InAlPSb (Pmc21) | HISS+SOC | aggregate compressional wave velocity V_P 5.047 km/s | transverse wave speed c_T in a polycrystalline solid 2.822 km/s | Debye temperature from elastic wave velocities 312.8 K
Zr5TiO3 (P31m, trigonal) | DFT-PBEsol | aggregate compressional wave velocity V_P 6.605 km/s | transverse wave speed c_T in a polycrystalline solid 3.643 km/s | Debye temperature from elastic wave velocities 488.8 K
Rb3KNa4S4 (I4mm, tetragonal) | DFT-PBEsol | aggregate compressional wave velocity V_P 3.951 km/s | transverse wave speed c_T in a polycrystalline solid 2.195 km/s | Debye temperature from elastic wave velocities 243.3 K
BaMgIn2 (Fm-3m, cubic) | DFT (LDA) | aggregate compressional wave velocity V_P 2.781 km/s | transverse wave speed c_T in a polycrystalline solid 0.880 km/s | Debye temperature from elastic wave velocities 98.78 K
Pt7Au (Fm-3m, cubic) | DFT-PBEsol | aggregate compressional wave velocity V_P 4.110 km/s | transverse wave speed c_T in a polycrystalline solid 1.749 km/s | Debye temperature from elastic wave velocities 237.3 K
RhAl3 (Pm-3m, cubic) | PET-OMat-S (machine-learned potential) | aggregate compressional wave velocity V_P 6.264 km/s | transverse wave speed c_T in a polycrystalline solid 3.108 km/s | Debye temperature from elastic wave velocities 425.7 K
PdPtNi2Te8 (C2/m, monoclinic) | rVV10 | aggregate compressional wave velocity V_P 3.351 km/s | transverse wave speed c_T in a polycrystalline solid 1.811 km/s | Debye temperature from elastic wave velocities 205.2 K
InPO4 (F-43m, cubic) | SevenNet-0 (machine-learned potential) | aggregate compressional wave velocity V_P 6.416 km/s | transverse wave speed c_T in a polycrystalline solid 2.305 km/s | Debye temperature from elastic wave velocities 274.5 K
Cr2MoCo (Fm-3m, cubic) | DFT-PBEsol (remark: doubtful) | aggregate compressional wave velocity V_P 6.709 km/s | transverse wave speed c_T in a polycrystalline solid 3.508 km/s | Debye temperature from elastic wave velocities 508.2 K
Ba3SnN (Pm-3m, cubic) | PET-OMAD-S (machine-learned potential) | aggregate compressional wave velocity V_P 3.090 km/s | transverse wave speed c_T in a polycrystalline solid 1.606 km/s | Debye temperature from elastic wave velocities 166.8 K
YCrF6 (Fm-3m, cubic) | PET-OMat-S (machine-learned potential) | aggregate compressional wave velocity V_P 6.712 km/s | transverse wave speed c_T in a polycrystalline solid 3.545 km/s | Debye temperature from elastic wave velocities 454.1 K
Ni3Pd3In2Sn4 (Imm2, orthorhombic) | DFT-PBEsol | aggregate compressional wave velocity V_P 4.525 km/s | transverse wave speed c_T in a polycrystalline solid 2.266 km/s | Debye temperature from elastic wave velocities 286.1 K